| formula | symmetry | system | theory | unpaired-spin count for q = +1 | unpaired-spin count for q = 0 | unpaired-spin count for q = -1 |
|---|---|---|---|---|---|---|
| Ag2ZnGeSe4 | I-4 | Sb on Ge's site | r2SCAN with HSE06 band edges | 0.00 | 1 | 0.00 |